delta-AuSn (P6₃/mmc, hexagonal), (202̄1) facet by RPBE → E_surf 0.43 J/m^2
CaNiSi₂O₆ (C2/c, monoclinic) by r2SCAN+U+rVV10 → ΔH_f -2.88 eV atom⁻¹
ThIrP (I4₁md, tetragonal) by r²SCAN → shear modulus μ 49 GPa, elastic modulus 134 GPa
Cs₂PbTe₃ (Pnma, orthorhombic), (013) facet by r2SCAN+rVV10 → E_surf 0.24 J/m^2